Computed values

CoCu in P4/mmm was studied in EAM (force field) (remark: doubtful: the cell and its end members may not have kept one structure), where its enthalpy of mixing ΔH_mix with respect to pure Fm-3m cobalt and Fm-3m copper equals 27.74 meV per atom.